r2SCAN predicts that tetragonal Ca7Ni4Si13 (P4/m) has a permittivity at 633 nm (ε1) of 3.1 and a permittivity at 633 nm (ε2) of 25.
r2SCAN gives hexagonal B2CeCo3 (P6/mmm) a permittivity at 633 nm (ε1) of 5.6 and a permittivity at 633 nm (ε2) of 28.